Simulation summary

* LiPmTe2 (No. 166): HSE06 hybrid DFT (remark: 4f levels left out) calculated least direct gap 2.63 eV, calculated band gap with spin-orbit coupling 1.10 eV, calculated least direct gap with spin-orbit coupling 2.37 eV
* C13H15Cl2NO2 (P-1): r2SCAN+rVV10 calculated least direct gap 2.01 eV
* Th(SO4)(OH)2 (Pnma): HSE06 hybrid DFT calculated least direct gap 7.41 eV, calculated band gap with spin-orbit coupling 7.37 eV, calculated least direct gap with spin-orbit coupling 7.43 eV
* GdYF6 (No. 174): HSE06 hybrid DFT calculated least direct gap 10.01 eV